Calculated properties

| formula | system | theory | remark | Huang Rhys factor (charge 0, from the geometry of charge -1) | effective phonon energy (charge 0, along the 0/-1 configuration coordinate) [meV] | Huang Rhys factor (charge -1, from the geometry of charge 0) | effective phonon energy (charge -1, along the 0/-1 configuration coordinate) [meV] | emission width at 0 K (electron capture at charge 0) [eV] | emission width at 0 K (hole capture at charge -1) [eV] |
|---|---|---|---|---|---|---|---|---|---|
| alpha-quartz SiO2 | complex of a tin substitutional on silicon and a fluorine substitutional on oxygen (Sn_Si–F_O), net spin 1 μB at charge 0 and 0 μB at charge -1, in a metastable form at charge 0 | HSE06 | it has rearranged away from the named sites; one vibration describes it poorly; such values missed their lab check | 61 | 19 | 66 | 20 | 0.56 | 0.54 |